First-principles data

Crystal  Space group  Theory  Enthalpy of mixing ΔH_mix from the R-3 end members SrPbH6 and SrSnH6 [meV/atom]
H12 Pb1 Sn1 Sr2  #148  RPA@r²SCAN  -0.373